DFT results

* Si2BP (space group I-42d): an optimally tuned hybrid (PBE-based) excess of the minimum direct energy gap over Eg as predicted by the optimally tuned hybrid 0.00 eV, tuned short-range exact-exchange admixture 19.6 %, spread of the WF selected for tuning 1.90 Å²